Crystal & Symmetry & Functional & Result \\
\hline
GaSe2 & P1 & r2SCAN+rVV10 & number of electrons in occupied 4s states per Ga atom 1.1; DOS-weighted average of E − E$_{VBM}$ over occupied Ga 4s states -6.92 eV; number of electrons in occupied 4p states per Ga atom 1.7; number of electrons in occupied 4p states per Se atom 4.3; DOS-weighted average of E − E$_{VBM}$ over occupied Se 4p states -2.74 eV \\
C$_{30}$H$_{26}$N$_4$S$_4$ & P$\bar{1}$, #2 & r2SCAN+rVV10 & number of electrons in occupied 2p states per C atom 2.8; DOS-weighted average of E − E$_{VBM}$ over occupied C 2p states -5.25 eV; number of electrons in occupied 1s states per H atom 0.7; DOS-weighted average of E − E$_{VBM}$ over occupied H 1s states -6.19 eV; number of electrons in occupied 2p states per N atom 3.6; DOS-weighted average of E − E$_{VBM}$ over occupied N 2p states -3.99 eV \\
AlSn$_4$Se$_6$ & P1, #1 & r2SCAN+rVV10 & number of electrons in occupied 3p states per Al atom 1.7; number of electrons in occupied 5s states per Sn atom 1.8; DOS-weighted average of E − E$_{VBM}$ over occupied Sn 5s states -6.23 eV; number of electrons in occupied 5p states per Sn atom 1.8; number of electrons in occupied 4p states per Se atom 4.5; DOS-weighted average of E − E$_{VBM}$ over occupied Se 4p states -3.06 eV \\
Ac2NI3 & C2/m & r2SCAN+rVV10 & number of electrons in occupied 6d states per Ac atom 1.6; DOS-weighted average of E − E$_{VBM}$ over occupied Ac 6d states -2.09 eV; number of electrons in occupied 5f states per Ac atom 0.4; DOS-weighted average of E − E$_{VBM}$ over occupied Ac 5f states -1.90 eV; number of electrons in occupied 2p states per N atom 3.9; DOS-weighted average of E − E$_{VBM}$ over occupied N 2p states -0.71 eV \\